Simulation summary

GGA-PBE run on In2CO(11-20) in P3m1, 7.4 Å thick film finished: surface energy per unit area = 0.86 J m-2
r²SCAN run on zinc-blende AlAs(110), 4.0 Å thick film finished: surface energy per unit area = 0.69 J m-2
GGA-PBE run on Ge3C(11-20) in P-6m2, 5.5 Å thick film finished: surface energy per unit area = 0.17 J m-2
SevenNet-l3i5 (machine-learned potential) run on TiNiSi in F-43m, (110) surface, 9.8 Å film finished: surface energy per unit area = 1.90 J m-2
DFT-LDA run on B2NP(11-20) in P3m1, 8.6 Å thick film (remark: doubtful: it includes the strain energy of another functional's geometry) finished: surface energy per unit area = 0.31 J m-2
vdW-DF-C09 run on FeB-type TiSi(100), 6.5 Å thick film (remark: doubtful: it includes the strain energy of another functional's geometry) finished: surface energy per unit area = 2.82 J m-2
optB88-vdW run on bcc Mo(110), 11.0 Å thick film (remark: doubtful: it includes the strain energy of another functional's geometry) finished: surface energy per unit area = 3.04 J m-2 [expt.: Mo (Im-3m): mean surface energy 2.6 J/m²]
PET-MAD-S 1.6 (machine-learned potential) run on zinc telluride (ZnTe) in F-43m, (110) surface, 4.4 Å thick film finished: surface energy per unit area = 0.30 J m-2 [expt.: surface energy 0.56 J/m² ((110) face, fracture energy, fracture experiments)]
DFT-LDA run on intermetallic NiFe(11-20) in P-6m2, 8.6 Å thick film (remark: doubtful: it includes the strain energy of another functional's geometry) finished: surface energy per unit area = 2.98 J m-2
GGA-PBEsol run on sodium indium sulfide (NaInS2) in R-3m, (11-20) surface, 5.7 Å thick film finished: surface energy per unit area = 0.60 J m-2
GGA-PBEsol run on pyrite-type ZnSe2(110), 6.6 Å thick film finished: surface energy per unit area = 0.50 J m-2
PET-OMAD-S (machine-learned potential) run on BTaO4 in I41/amd, (110) surface, 8.8 Å film finished: surface energy per unit area = 1.70 J m-2
SevenNet-l3i5 (machine-learned potential) run on ordered Ga0.5Al0.5N(11-20) in P3m1, 6.3 Å thick film finished: surface energy per unit area = 1.90 J m-2
GGA-PBE run on rock-salt HfN(001), 9.1 Å thick film finished: surface energy per unit area = 1.55 J m-2
GGA-PBE run on CdO in Fm-3m, (001) surface, 7.2 Å film finished: surface energy per unit area = 0.54 J m-2 [expt.: CdO (Fm-3m): mean surface energy 0.5 J/m² (rough surface enthalpy from heat of dissolution of powder, heat of solution calorimetry)]
PET-OMat-S (machine-learned potential) run on MoFeCuMg in P4mm, (110) surface, 7.5 Å film finished: surface energy per unit area = 1.45 J m-2
PW91 run on bismuth aluminum oxide (BiAlO3) in C2/m, (100) surface, 11.8 Å thick film (remark: doubtful: it includes the strain energy of another functional's geometry) finished: surface energy per unit area = 0.22 J m-2
MACE-MPA-0 (machine-learned potential) run on Ga2Al2P3As(010) in Cm, 5.9 Å thick film finished: surface energy per unit area = 0.67 J m-2
r²SCAN run on ordered Ba0.5Sr0.5O(11-20) in R-3m, 5.7 Å thick film finished: surface energy per unit area = 1.22 J m-2
PET-OMat-S+D3(BJ) (machine-learned potential) run on ordered In0.5Ga0.5N(11-20) in R3m, 6.8 Å thick film finished: surface energy per unit area = 1.61 J m-2
GGA-PBEsol run on rock-salt PbSe(001) in Fm-3m, 9.2 Å thick film finished: surface energy per unit area = 0.29 J m-2
DFT-LDA run on fcc Sn(111), 10.9 Å thick film (remark: doubtful: it includes the strain energy of another functional's geometry) finished: surface energy per unit area = 0.47 J m-2 [expt.: Sn (I41/amd): mean surface energy 0.68 J/m² (at the melting point)]
DFT-LDA run on B20 RuGe(001), 9.7 Å thick film (remark: doubtful: it includes the strain energy of another functional's geometry) finished: surface energy per unit area = 2.03 J m-2
MACE-MPA-0 (machine-learned potential) run on AlNbN2 in R-3m, (11-20) surface, 5.7 Å film finished: surface energy per unit area = 2.02 J m-2
SevenNet-l3i5 (machine-learned potential) run on In2Hf2O7 in C2/m, (010) surface, 4.5 Å film finished: surface energy per unit area = 0.92 J m-2
GGA-PBE run on α-SnS(010) in Pnma, 8.0 Å thick film finished: surface energy per unit area = 0.33 J m-2
PBE+D3(BJ) run on RbLuOS(11-20) in R3m, 3.7 Å thick film (remark: doubtful: it includes the strain energy of another functional's geometry) finished: surface energy per unit area = 0.46 J m-2
GGA-PBEsol run on Al3P2As(11-20) in P3m1, 9.8 Å thick film finished: surface energy per unit area = 0.91 J m-2
SevenNet-l3i5+D3(BJ) (machine-learned potential) run on gallium aluminum oxide (GaAlO3) in R-3, (0001) surface, 8.9 Å thick film finished: surface energy per unit area = 1.29 J m-2
r²SCAN run on wurtzite AlP in P63mc, (10-10) surface, 10.0 Å film finished: surface energy per unit area = 0.92 J m-2
GGA-PBEsol run on intermetallic PtCu5(10-10) in P-3m1, 9.0 Å thick film finished: surface energy per unit area = 1.81 J m-2
PET-OMat-S (machine-learned potential) run on TiVN2 in P4/mmm, (110) surface, 10.3 Å film finished: surface energy per unit area = 0.86 J m-2